## In₃Hf/hafnium silicate interface
DFT-r2SCAN results
remark: a learned potential made the glass; this method failed a lab check: effective work function on HfO₂
effective work function: 4.269 eV